- GaVO<sub>4</sub> (space group Cmcm): HSE06 calculated smallest direct gap 4.986 eV
- Mg<sub>2</sub>Zn<sub>3</sub>Te<sub>5</sub>(100) surface (space group I-4m2), 4.4 Å film: HSE12 calculated smallest direct gap 3.549 eV
- InGaAl2O6 (space group C2/c), (001) surface, 5.2 Å film: PBEsol calculated smallest direct gap 1.474 eV
- BaTiV<sub>2</sub>O<sub>8</sub> (space group P-3m1): HSE06 calculated smallest direct gap 3.826 eV
- YInSe3 (space group R3c): HSE06 calculated smallest direct gap 1.938 eV
- CaAl2Te4, (100) film, about 12 Å thick (on the ordered crystal's own axes): PBEsol calculated smallest direct gap 1.655 eV
- LiMgCl<sub>2</sub>Br(100) surface (space group P2<sub>1</sub>/m), 12.5 Å film: HISS+SOC calculated smallest direct gap 6.430 eV
- Ga<sub>2</sub>Al<sub>2</sub>NP<sub>3</sub> (space group R3m): HSE06 calculated smallest direct gap 0.737 eV
- Rb<sub>4</sub>BeP<sub>2</sub>(11-20) surface (space group R-3m), 8.6 Å film: HSE06 calculated smallest direct gap 0.735 eV
- Cu2TeCl6 (space group R-3), sheet, 2 layers: HSE06+D3 calculated smallest direct gap 2.960 eV
- Rb<sub>2</sub>HOCl(010) surface (space group P2<sub>1</sub>/m), 4.4 Å film: PBEsol calculated smallest direct gap 3.262 eV
- CsAlTe<sub>2</sub>(001) surface (space group C2/c), 11.9 Å film: sX-LDA calculated smallest direct gap 2.635 eV
- SnSiGe<sub>2</sub>(10-10) surface (space group P-3m1), 3.6 Å film, hydrogen-capped: HSE06 calculated smallest direct gap 1.856 eV
- NbS2H (space group R3m), sheet, 2 layers: r²SCAN+D3(BJ) calculated smallest direct gap 2.436 eV
- CdSbSe<sub>2</sub>I(100) surface (space group C2/m), 13.5 Å film: PBEsol calculated smallest direct gap 0.576 eV
- CaI2 (space group R-3m), sheet, 4 layers: HSEsol calculated smallest direct gap 5.237 eV